Task: estimate the r²SCAN+rVV10 result for NaAgIn<sub>2</sub>Se<sub>4</sub> (P2/c, monoclinic).
Answer: phonon thermal conductivity κ<sub>ph</sub> in the direction where it is highest, from the Boltzmann equation with r2SCAN at 300 K 0.99 W/m-K